DFT results

Au3Mn, slab model of the (0001) surface, about 9 Å thick, with Pd for the outermost Au by DFT-PBEsol -> highest spin magnetic moment among all atomic sites 4.233 μ_B
monoclinic NbDyO4 by HISS -> highest spin magnetic moment among all atomic sites 4.936 μ_B